Compound, Space group, Case, Method, Remark, Result
Al4CO4, "Cmc21, No. 36", "temperature: 300, mass of: Al, mass: 119.0", "Boltzmann equation in r2SCAN, with Al's mass set to 119", -, "wave-like tunneling fraction of the lattice thermal conductivity at 300 K from the Boltzmann transport equation in r2SCAN with the mass of one element altered 0.39 %; four-phonon contribution to the total scattering rate of heat-carrying phonons at 300 K with one element's mass modified (BTE, r2SCAN) 2.5 %; mean free path above which phonons carry half of the heat at 300 K (Boltzmann transport equation, r²SCAN, altered mass for one element) 225.9 nm; lattice thermal conductivity along the a axis at 300 K from the Boltzmann transport equation in r2SCAN with the atomic mass of one element changed 41.43 W/m-K; r2SCAN lattice thermal conductivity κ_lat in the b direction at 300 K from the Boltzmann transport equation with one element's mass altered 25.64 W/m-K; phonon thermal conductivity in the c direction at 300 K from the BTE with r2SCAN force constants and one element assigned a different mass 31.77 W/m-K"
Ba3InN, "C2/m, No. 12", -, DFT-r2SCAN, "without scattering by electrons or spins; metallic, and in good metals electrons carry most of the heat; the lattice part leaves out scattering by electrons, so may be too high", "aa component of the lattice thermal conductivity tensor at 300 K (BTE with r2SCAN force constants) 0.61 W/m-K; κ_lat,b (300 K, BTE, r2SCAN) 0.65 W/m-K; lattice contribution to the c-axis thermal conductivity at 300 K from Boltzmann transport theory at the r2SCAN level 2.17 W/m-K; mean κ_lat at 300 K with no phonon–isotope scattering (r2SCAN phonon BTE) 1.14 W/m-K; LTC in the direction of easiest heat flow at 300 K from the phonon Boltzmann equation at the r2SCAN level 2.17 W/m-K"
YZnPO, R-3m, -, "a photodiode's simulation (drift-diffusion, with HSE06's gap and carriers and r2SCAN+rVV10's spectrum)", "for evenly absorbed light, since the calculation absorbs none", photodetector bandwidth 26.42 GHz; photodiode saturation current density 16849.9 A/cm²
MgPd5, R32, -, DFT-r2SCAN, -, twice the first moment of the Eliashberg function α²F(ω) in r2SCAN 81 meV²; α²F-weighted log-average phonon energy from r2SCAN 13.4 meV; thermodynamic critical magnetic field at 0 K 0 mT
CdI2-type HfSe2, -, temperature: 300, Boltzmann equation in the hybrid HSE06+D3, -, "average lattice thermal conductivity at 300 K from the Boltzmann transport equation (HSE06) 9.29 W/m-K; phonon thermal conductivity κph in the direction where it is lowest, from the Boltzmann equation with HSE06 at 300 K 3.18 W/m-K; κph anisotropy ratio (max/min, 300 K, HSE06-BTE) 3.88; mode-averaged relative phonon linewidth ⟨Γ/ω⟩ (HSE06 + BTE, 300 K) 2.19 %; coherence (tunnelling) conductivity normalised to total κL at 300 K (HSE06 + BTE) 0.76 %"
La3LiO9Ti2, "P21/c, No. 14", -, r2SCANh, without LO-TO splitting, highest Γ-point phonon frequency 747 cm-1
Ga2Lu3Mn3Si(21-30) slab, "P-62m, No. 189", -, DFT-r2SCAN, -, surface energy per unit area 1.7 J/m²
Al10LaRu2, "Cmcm, No. 63", -, DFT-r2SCAN, -, G 80 GPa; Young's modulus of elasticity 196 GPa